A Mo_Sn center in rutile SnO₂ in P4₂/mnm, no. 136 (charge 0, spin 1, about C2h symmetry, nucleus: Sn with 6 O at 2.05 to 2.07 Å, 3.72 Å from the atom with the most spin, mean of 2 alike) was studied in DFT-HSE06 (remark: the isotropic part lacks core polarization), where its a_iso(¹¹⁹Sn) equals -71.5 MHz and its anisotropic part (A∥ − a)/2 of the ¹¹⁹Sn hyperfine interaction equals -1.79 MHz.